First-principles data

PBEsol run on W, migration of the Pt_W–V_W pair, path: the lowest for long-range travel (remark: this method missed its lab check) finished: lowest principal value of the migration dipole tensor, P_saddle − ⟨P_ground⟩ with the ground state averaged over its orientations (positive when it dilates the lattice) = -3.8 eV, intermediate principal value of the saddle-point elastic dipole tensor relative to the orientation-averaged ground state (positive = expansive) = 3.8 eV, largest principal value of the saddle-point elastic dipole tensor relative to the orientationally averaged ground-state dipole tensor (positive for lattice expansion) = 6.0 eV
r2SCAN on r2SCAN+rVV10 geometries run on pristine (001) facet of m-HfO2, Si atom (in Cl3Si; bonded to 3 Cl, and to O of the surface) of reacted SiCl4 (split into Cl3Si (on Hf and O) and Cl (on Hf)), coverage 0.95 per nm² (remark: the surface is metastable, as it has a lower form; includes a rearrangement of the slab; other products may be lower) finished: Bader atomic charge q(Si) in the electronic ground state = 2.99 e, q_Bader(Si) with the core hole (hole charge included) = 2.64 e, ΔN_Bader of the adsorbate (core-hole state minus ground state, overestimates charge transfer) = 0.29
PBEsol ΔSCF on r2SCAN+rVV10 geometries run on bare (0001) surface of α-Al2O3, C atom (bonded to O and Co; C-O 1.14 Å, C-Co 1.78 Å; one of 3 alike) of intact adsorbed dicobalt hexacarbonyl tert-butylacetylene, coverage 0.73 per nm² (remark: its lab check passed, but had no case like this; a bond of the surface opens; less sure, as electrons probably drifted into a level that the hole pulls down) finished: binding energy Eb of the carbon 1s level with respect to the vacuum level of the surface without adsorbates (calibrated to one measured line) = 293.12 eV
HSE06 run on C interstitial defect in the vicinity of the nitrided SiO2/4H-SiC{0001} polar-face interface, 2.2 Å into the amorphous SiO2 from interface 2, the C face, (000-1), of 4H-SiC against nitrided SiO2, bonded to 1 O + 1 Si at charge +2, bonded to 1 O + 2 Si at charge -2, Fermi level at the VBM of 4H-SiC, against graphite (remark: one site in one model; includes a wider rearrangement of the stack; not converged with the cell's size; not checked against measurements) finished: E_form(q = +2) = 2.22 eV
transition-state theory on rev-vdW-DF2 with r2SCAN+rVV10's prefactor run on single Zr adatom on bare CoSi2(111), ending in a Si-Co-Si trilayer (remark: the same calculation in r2SCAN+rVV10 missed its lab check on barriers) finished: site-to-site jump frequency per path along the easiest direction at 25 °C = 4.8e-13 s⁻¹, site-to-site jump frequency per path along the easiest direction at 100 °C = 5.1e-08 s⁻¹, site-to-site jump frequency per path along the easiest direction at 250 °C = 0.028 s⁻¹, site-to-site jump frequency per path along the easiest direction at 400 °C = 42 s⁻¹
rev-vdW-DF2 run on SiH3SiH2SiH2 adsorbed on Ni/Si-terminated NiSi(111) precovered with 2.6 PF3 per nm², 1.16 nm² cell finished: shortest Si-Si bond length at the adsorbate/surface interface = 2.38 Å, largest Si-H bond length inside the adsorbate = 1.50 Å, d_max(Si-Si) within the adsorbate = 2.35 Å
r2SCAN+rVV10 run on amorphous ZrSiO4, one triplet O2 molecule, at one cell's bottleneck, in a ring of 3 Zr, 2 Si and 5 O atoms, centred 1.95 Å from the nearest atom of the undisturbed glass, closest contact O to O 2.35 Å, at the transition state (remark: a learned potential made the glass; bonds of the glass change; the search can miss sites where the gas takes an electron or reacts) finished: largest harmonic wavenumber of the guest species with the host immobilized = 1530 1/cm, 2nd highest harmonic frequency of the guest (host atoms fixed) = 320 1/cm, harmonic wavenumber ν̃ of the 3rd highest guest mode in a rigid glass matrix = 300 1/cm, guest harm. vib. freq. (4th highest, glass fixed) = 220 1/cm, guest harm. vib. freq. (5th highest, glass fixed) = 210 1/cm
harmonic transition-state theory on RPBE//rev-vdW-DF2 run on reaction MoO(acac)2(OH)* → MoO2(acac)2* + H* on Mo(321), acac: acetylacetonate (remark: a lower minimum than the products' lies just after the saddle) finished: log10 of the reverse rate coefficient in s⁻¹ per surface site at 300 °C, for unit coverages of the reacting species = 5.1
r2SCAN+rVV10//rev-vdW-DF2 run on the reaction Ni(dmap)2* → Ni(dmap)* + dmap* on Al/Ni-terminated NiAl(110) precovered with 12.2 Al per nm², 1.64 nm² cell, dmap: 1-dimethylamino-2-propoxide (remark: the same calculation in rev-vdW-DF2 missed its lab check on clean surfaces' barriers; the saddle is mainly another motion than the bond's breaking; DFT didn't follow the whole path; further bonds break past the saddle) finished: forward barrier Ea,fwd, referenced to the adsorbed reactant = 0.14 eV, TS energy vs. gas-phase reactant = -2.65 eV
r2SCAN ΔSCF on HSE06 geometries run on amorphous Al2O3 film on amorphous InGa3Zn2O8, Zn atom (bonded to 4 O at 1.89 to 2.02 Å; 2.6 Å from the defect's centre; 5.6 Å into the amorphous InGa3Zn2O8 from the interface) at an O vacancy (charge +2; 6.5 Å into the amorphous InGa3Zn2O8 from the interface) in a stack (remark: atoms' shifts narrowly missed their lab check; one small model of the interface; includes a wider rearrangement of the stack; atoms move off their sites) finished: Zn 2p chemical shift from the average binding energy in the bulk-like region of the amorphous InGa3Zn2O8 in the absence of the defect = 1.08 eV
r2SCAN with semicore states run on amorphous In-Ga oxide (In:Ga = 2:1), In atom (bonded to 6 O at 2.13 to 2.48 Å), defect-free, quenched sample 6 (remark: such values missed their lab check, which had only other elements; a learned potential made the glass) finished: ¹¹⁵In nuclear quadrupole coupling constant (C_Q) = 266 MHz
RPBE run on tungstenite (WS2) in P6_3/mmc, N-for-S substitution neighboring a Nb-for-W substitution, 2H polytype, at the measured lattice, charge 0, Cs symmetry, local vibrational mode: the 2nd highest of 5 finished: ω_harm = 577 1/cm
r2SCAN run on SiC in P6_3mc, 6H polytype, in tension along [0001], other stresses relaxed finished: shortest interatomic distance d(Si–C) at the highest stress for pairs that were neighbours before straining = 1.89 Å, max. Si-C interatomic distance at max. stress (zero-strain neighbor list) = 2.23 Å
DD-PBE0 on HSE06 geometries run on BN in F-43m, Co-for-B substitution, charge +1, spin 1/2, about Cs symmetry, nucleus: N with 3 B at 1.52 to 1.57 Å and 1 Co at 1.74 Å, 1.74 Å from the atom with the most spin finished: ¹⁴N isotropic hyperfine coupling constant = 8.45 MHz, dipolar hyperfine coupling T of ¹⁴N (A∥ = A_iso + 2T) = 6.91 MHz, CQ(¹⁴N) = -0.76 MHz, net spin within the atom's Voronoi cell = 0.093 electrons
r2SCAN run on a-InGaZnO (In:Ga:Zn = 2:3:1), In atom (bonded to 6 O; 3.12 Å from the defect) at an O vacancy with one H 6.0 Å away (charge -1; as H on metal; the missing O was bonded to 1 In and 2 Ga; the metals nearest to the vacant site are In at 2.0 Å, Zn at 2.3 Å, Ga at 2.5 Å, Ga at 3.0 Å and In at 3.1 Å) (remark: such values missed their lab check, which had only other elements; a learned potential made the glass; it may ionize in a larger cell; metals trap two of the electrons, and in HSE06 such forms are almost never as stable as charge +1) finished: ¹¹⁵In nuclear quadrupole coupling constant (C_Q) = 226 MHz, EFG asymmetry parameter η = 0.47
ωB97M-V//ωB97X-D3(BJ) run on gaseous MnCp(N2), name: (cyclopentadienyl)(dinitrogen)manganese (remark: not checked against measurements) finished: IE_ad = 5.65 eV
HSE06 on r2SCAN+rVV10 geometries run on 180-degree domain wall lying in (010) in ferroelectric Pca21 Hf0.625Zr0.375O2, with the tetragonal pattern reversed and the polar layers in register, which is locally Pbca, one random arrangement of 168 sites (remark: not checked against measurements) finished: domain wall formation energy per unit area = -14 mJ/m²
r2SCAN on HSE06 geometries run on MgO, Sc-for-Mg substitution neighboring a Sc-for-Mg substitution, charge +1, spin 1/2, about D2h symmetry, nucleus: O with 6 Mg at 2.09 to 2.10 Å, 4.71 Å from the atom with the most spin, mean of 2 alike finished: CQ(¹⁷O) = 0.31 MHz, net spin within the atom's Voronoi cell = 0.002 electrons
DD-PBE0 on HSE06 geometries run on hexagonal La2O3 in P-3m1, Zn-for-La substitution, charge +2, spin 3/2, about C3v symmetry, nucleus: La with 7 O at 2.32 to 2.78 Å, 5.33 Å from the atom with the most spin, mean of 3 alike (remark: a lower, rearranged state exists; the ground state is unsure) finished: net spin within the atom's Voronoi cell = 0.001 electrons
HSE06 on r2SCAN geometries run on AlP in F-43m, copper on the aluminum sublattice at the Al-core 30° Shockley partial dislocation, Burgers vector 1/6⟨112⟩, line along ⟨110⟩, glide plane (111), core structure: glide set, with its core atoms paired along the line, one defect per 15.5 Å of line (remark: not checked against measurements) finished: thermodynamically stable defect charge state at the core, EF at 55% of the band gap above the VBM = 0.00 e, equilibrium charge state q in the bulk for EF = E_VBM + 55% of Eg = -1 e, charge transition level ε(+1/0) in the bulk, relative to the VBM = 0.16 eV, charge transition level ε(0/-1) in the bulk, relative to the VBM = 0.63 eV, charge transition level ε(-1/-2) in the bulk, relative to the VBM = 1.35 eV
ωB97X-D3(BJ) run on gas-phase insertion reaction of GeH2 with SiCl(CH3)3 giving CH3GeH2SiCl(CH3)CH3 finished: Hirshfeld atomic charge q(Si) in the product = 0.29 e, Hirshfeld atomic charge q(Ge) in the product = 0.20 e
RPBE on r2SCAN geometries run on Ti3SiC2 in P6_3/mmc, vacancy-mediated migration of Be, on Si's site, paired with a vacancy of Si (remark: not checked against measurements; activation energies built on it missed their lab check) finished: migration energy in the (001) plane = 0.77 eV, highest transition-state energy among the impurity hops, referenced to the ground-state impurity–vacancy complex = 0.72 eV
r2SCAN+rVV10 run on AbBcA BaCcB to AbBcA CbAaC sliding transition in a bilayer of α-In2Se3-type In2S3 with the fourfold sides outward, at +4% biaxial strain, sites lettered from the bottom, anions in capitals (remark: not checked against measurements) finished: fixed lattice constant (a = (1 + ε)a_monolayer at the applied strain ε) = 4.022 Å, absolute vacuum-level offset across a lone α-In2Se3-type In2S3 layer on this lattice = 1.552 V, Δ(V_vac,top − V_vac,bottom) = 53.8 mV, switchable out-of-plane polarization P_2D (half the absolute change in dipole per area) = 0.238 pC/m, interlayer binding energy Eb = 16.58 meV/Å^2, maximum interlayer shear stress = 463 MPa
r2SCAN run on Au on W's site in amorphous W50Si20N30, mean over sites (remark: a learned potential made the glass) finished: net Bader charge of Au = -0.43 e, volume of the Bader basin of Au = 18.8 Å3, m_Au = 0 μ_B, nearest-neighbour distance from Au = 2.15 Å